DFT results

crystal  space group  method  6d-projected electron count per Th site in the occupied bands  normalized first moment of the occupied Th 6d projected density of states about EF [eV]  5f-projected electron count per Th site in the occupied bands  normalized first moment of the occupied Th 5f projected density of states about EF [eV]  3d-projected electron count per Ni site in the occupied bands  normalized first moment of the occupied Ni 3d projected density of states about EF [eV]
ThNi₅  P6/mmm, no. 191  r²SCAN  3.1  -3.19  0.7  -2.01  8.8  -2.03